Crystal, Space group, Functional, Result
triclinic Co(CH₄N₂S)₂(SCN)₂, #2, r2SCAN+rVV10, "√⟨u_a²⟩ of S at 298 K 0.145 angstrom; rms displacement of S along the b axis at 298 K 0.166 angstrom; u_rms,∥c(S, 298 K) 0.131 angstrom"
tetragonal barium iridium oxide Ba₂IrO₄, #142, r2SCAN, "u_rms,∥c(Ba, 298 K) 0.079 angstrom; u_rms,⊥c(Ba, 298 K) 0.085 angstrom; u_rms,∥c(Ir, 298 K) 0.060 angstrom; u_rms,⊥c(Ir, 298 K) 0.058 angstrom; u_rms,∥c(O, 298 K) 0.101 angstrom; u_rms,⊥c(O, 298 K) 0.103 angstrom"
rhombohedral Ba6 N6 O1 Os2, #148, r2SCAN, "u_rms,∥c(N, 298 K) 0.133 angstrom; u_rms,⊥c(N, 298 K) 0.110 angstrom"
Na3TiCl6, P21/c, r2SCAN+U, "√⟨u_a²⟩ of Cl at 298 K 0.158 angstrom; rms displacement of Cl along the b axis at 298 K 0.151 angstrom; u_rms,∥c(Cl, 298 K) 0.162 angstrom"
stillwellite-type PrGeBO₅, #144, r2SCAN, "u_rms,∥c(Pr, 298 K) 0.069 angstrom; u_rms,⊥c(Pr, 298 K) 0.068 angstrom; u_rms,∥c(Ge, 298 K) 0.056 angstrom; u_rms,⊥c(Ge, 298 K) 0.066 angstrom; u_rms,∥c(B, 298 K) 0.065 angstrom; u_rms,⊥c(B, 298 K) 0.070 angstrom"
Sr5Se4S, I4/mmm, r2SCAN+rVV10, "u_rms,∥c(Sr, 298 K) 0.095 angstrom; u_rms,⊥c(Sr, 298 K) 0.095 angstrom; u_rms,∥c(Se, 298 K) 0.094 angstrom; u_rms,⊥c(Se, 298 K) 0.093 angstrom; u_rms,∥c(S, 298 K) 0.093 angstrom; u_rms,⊥c(S, 298 K) 0.101 angstrom"
orthorhombic barium zinc oxide BaZnO₂, #63, r2SCAN, "√⟨u_a²⟩ of Ba at 298 K 0.074 angstrom; rms displacement of Ba along the b axis at 298 K 0.083 angstrom; u_rms,∥c(Ba, 298 K) 0.100 angstrom; √⟨u_a²⟩ of Zn at 298 K 0.083 angstrom; rms displacement of Zn along the b axis at 298 K 0.075 angstrom; u_rms,∥c(Zn, 298 K) 0.077 angstrom"
monoclinic gadolinium yttrium oxide Gd₁₁Y₅O₂₄, #5, r2SCAN, "√⟨u_a²⟩ of O at 298 K 0.077 angstrom; rms displacement of O along the b axis at 298 K 0.077 angstrom; u_rms,∥c(O, 298 K) 0.077 angstrom"